Task: estimate the r²SCAN result for LaAu4Ga4 (P42/nmc).
Answer: quadrupole coupling size (Ga) 9.40 MHz and highest NQR line (Ga) 4.78 MHz

Task: estimate the r²SCAN result for Hf2PdSi2 (Immm).
Answer: quadrupole coupling size (Pd) 88.2 MHz, highest NQR line (Pd) 26.1 MHz, field gradient Vzz (Si) 3.39 ×10²¹ V/m² and field gradient's asymmetry (Si) 0.25

Task: estimate the r2SCAN+rVV10 result for Bi2Sc2Ba (I4/mmm, tetragonal).
Answer: quadrupole coupling size (Sc) 12.7 MHz, highest NQR line (Sc) 2.71 MHz, field gradient Vzz (Bi) 18.9 ×10²¹ V/m², field gradient's asymmetry (Bi) 0.00, quadrupole coupling size (Bi) 193 MHz and highest NQR line (Bi) 32.1 MHz

Q: What does r²SCAN give for Pt3MgLa2Si4 (P-4m2, tetragonal)?
A: The quadrupole coupling size (Mg) is 4.01 MHz and the highest NQR line (Mg) is 1.20 MHz.

Q: What does r²SCAN give for NbTaP (Pnma, orthorhombic)?
A: The quadrupole coupling size (Nb) is 8.54 MHz, the highest NQR line (Nb) is 1.42 MHz, the field gradient Vzz (P) is 2.67 ×10²¹ V/m² and the field gradient's asymmetry (P) is 0.38.

Q: What does r²SCAN give for NaKSiF6 (Pnma, orthorhombic)?
A: The quadrupole coupling size (Na) is 1.68 MHz, the highest NQR line (Na) is 0.888 MHz, the field gradient Vzz (Si) is 0.55 ×10²¹ V/m² and the field gradient's asymmetry (Si) is 0.38.

Task: estimate the r²SCAN result for Sr2Ca2P2O (I4/mmm).
Answer: quadrupole coupling size (O) 1.63 MHz and highest NQR line (O) 0.488 MHz

Task: estimate the r2SCAN+rVV10 result for Na2LiZnBr5 (Cmc21).
Answer: quadrupole coupling size (Zn) 5.62 MHz and highest NQR line (Zn) 1.66 MHz

Q: What does r²SCAN give for BaZrPt (P4/nmm)?
A: The quadrupole coupling size (Zr) is 31.1 MHz and the highest NQR line (Zr) is 9.34 MHz.

Task: estimate the r²SCAN result for PtEuAs (I41md, tetragonal).
Answer: quadrupole coupling size (As) 51.7 MHz and highest NQR line (As) 25.9 MHz

Q: What does r²SCAN give for Ca2Ni2Zn (C2/c)?
A: The quadrupole coupling size (Ni) is 13.0 MHz, the highest NQR line (Ni) is 6.85 MHz, the field gradient Vzz (Zn) is -5.37 ×10²¹ V/m², the field gradient's asymmetry (Zn) is 0.40, the quadrupole coupling size (Zn) is 15.8 MHz and the highest NQR line (Zn) is 4.61 MHz.

Task: estimate the r²SCAN result for LaIn2Sn (P4/mmm).
Answer: quadrupole coupling size (In) 178 MHz, highest NQR line (In) 29.2 MHz, field gradient Vzz (Sn) 21.4 ×10²¹ V/m² and field gradient's asymmetry (Sn) 0.00